Simulation summary

trigonal MgCd3Se2Te2 (space group P3m1, No. 156), neutral Mg monovacancy (next to 3 Se and 1 Te), 48 atoms per supercell | DFT-r2SCAN (remark: doubtful: the moment doesn't fit the electron count, so bands are partly filled on this k-mesh) | calculated maximum gap around the Fermi energy 0.778 eV | calculated highest occupied to lowest unoccupied eigenvalue gap 0.000 eV
WOCl4 (space group I4) | r2SCANh | calculated maximum gap around the Fermi energy 2.789 eV | calculated highest occupied to lowest unoccupied eigenvalue gap 2.789 eV
α-copper indium diselenide, Sb replacing In, 1 out of 8 | DFT-PBEsol | calculated highest occupied to lowest unoccupied eigenvalue gap 0.000 eV
tetragonal Mg6VFeO8 (space group P4/mmm, No. 123), neutral Mg monovacancy (site 1 of 3), 32 atoms per supercell | DFT-PBEsol | density of electronic states g(E) within roughly 0.4 eV on either side of the Fermi level 0.283 states/eV per atom | spin polarisation near the Fermi level 32.28 % | net μ_spin per cell 12.1 Bohr magnetons | highest spin magnetic moment among all atomic sites 3.238 Bohr magnetons
cubic MnFe2Si (space group Fm-3m, No. 225), Y replacing Mn, 1 out of 8 | DFT-PBEsol | density of electronic states g(E) within roughly 0.4 eV on either side of the Fermi level 0.727 states/eV per atom | spin polarisation near the Fermi level 72.68 % | net μ_spin per cell 20 Bohr magnetons | highest spin magnetic moment among all atomic sites 2.560 Bohr magnetons
cubic HfRuFeGa (space group F-43m, No. 216) | DFT-r2SCAN | E_form -0.33 eV atom⁻¹
monoclinic NaAuI3(100) surface (space group C2/m, No. 12), d_slab = 11.0 Å | mBEEF (remark: doubtful: it includes the strain energy of another functional's geometry) | surface energy σ 0.04 J/m²
orthorhombic La7YHf6 (space group Amm2, No. 38) | MS0 | E_form 0.15 eV atom⁻¹
cubic boron arsenide, Pt replacing B, 1 out of 27 | HSE12s (remark: doubtful) | net μ_spin per cell 0.250 Bohr magnetons | highest spin magnetic moment among all atomic sites 0.046 Bohr magnetons
Ba2VS4 (space group I4/mmm), In substituting for V, 1 in 5 | DFT-HSE06 (remark: doubtful: it includes the strain energy of another functional's geometry) | substitution energy E_sub 1.34 eV
monoclinic BaMgSiS4 (space group P21/m, No. 11), Rb replacing Ba, 1 out of 4 | DFT-PBEsol (remark: doubtful) | substitution energy E_sub 2.76 eV
monoclinic Ba3MoO6(010) surface (space group C2/m, No. 12), d_slab = 6.0 Å | DFT-HSE06 | calculated electronic band gap 3.57 eV